compound	case	theory	remark	G(TS2) − G(separated reactants) for the Ge–Si bond-breaking step at 25 °C [kJ/mol]
the aqueous cleavage of the Ge-Si bond of Ge(OH)2-Si on an edge of a ten-atom cage cut from silicon and capped with H, as on a (100) face, with Si elsewhere (a cluster model of SiGe) by HF	3 further explicit waters, etchant at 1 mol/L, associative path	LC-ωPBE-D3(BJ)/SMD//B3LYP-D4	this method missed its lab check; no saddle was found, so a constrained structure stands in for it	149.4